Calculated properties

- trigonal CeCaNaF₆ (P3, trigonal): r2SCAN+U Na-site Vzz 1.34 ×10²¹ V/m², EFG asymmetry parameter η at the Na site 0.00, abs(CQ) for Na 3.37 MHz, highest nuclear quadrupole resonance frequency of sodium 1.69 MHz, Ca-site Vzz -0.33 ×10²¹ V/m², EFG asymmetry parameter η at the Ca site 0.00
- tetragonal SnMnRb₂S₄ (I4̄, tetragonal): r2SCAN+rVV10 shifted to the HSE06 gap n∞ 2.10, optical permittivity ε_opt 4.42, RI at 589 nm 2.22, Δn (long-wavelength limit) 0.144, Δn at 589 nm 0.155, constringence 9.8
- orthorhombic ZnBaCl₄ (Pbcn, orthorhombic): r2SCAN+rVV10 average Bader charge of Ba 1.64 e, average Bader charge of Zn 1.19 e, average Bader charge of Cl -0.71 e
- tetragonal AuAgScCa (P4mm, tetragonal): DFT-r2SCAN G 25.3 GPa, Young's modulus of elasticity 67.3 GPa, Poisson's ratio 0.33, crystallographic density Dx 7.40 g/cc, inverse volume compressibility 65.6 GPa, universal anisotropic index 0.10
- MgC2O4·2H2O (Fddd): r2SCAN+rVV10 ΔE_hull 40 meV atom⁻¹, atomisation energy per atom 4.84 eV per atom, crystallographic density Dx 1.95 g/cc
- orthorhombic NiCa₂Si (Amm2, orthorhombic): DFT-r2SCAN average volume per atom 23.5 Å3/atom
- rhombohedral PtMgO₃ (R3c, rhombohedral): DFT-r2SCAN bulk modulus B0 201 GPa
- triclinic Ti₁₂Bi₁₅CaO₄₈ (P1, triclinic): DFT-r2SCAN average volume per atom 12.8 Å3/atom